[r2SCAN with HSE06 band edges] kesterite-type Ag2ZnGeS4, vacant sulfur site (VS): transition level above valence band (+2/+1) = 0.58 eV, transition level below conduction band (+2/+1) = 1.58 eV, transition level above valence band (+1/0) = 0.65 eV, transition level below conduction band (+1/0) = 1.51 eV
[r²SCAN] Ti3Rh2In3 (P-62m, no. 189), Zn in dilute solid solution (remark: it replaces In): heat of solution at saturation = 0.28 eV, change of volume = -5.5 Å³ per solute atom
[HSE06] zinc-blende CdTe, hydrogen–silver defect pair (H_i–Ag_Cd): net spin moment (charge 0) = 0 μB
[r2SCAN+rVV10] Sn3GeTe4 (R3m, no. 160), (11-20) slab, terminated by a half-occupied layer of Sn2Te2, with SnGeTe2 beneath: surface energy = 0.43 J/m²